Simulation summary

| compound | space group | functional | energy of formation [eV per atom] | measured |
|---|---|---|---|---|
| HgO (mercuric oxide) | P6₃mc | SCAN | -0.20 | HgO (montroydite, Pnma): formation enthalpy -0.4707 eV/atom (red form) |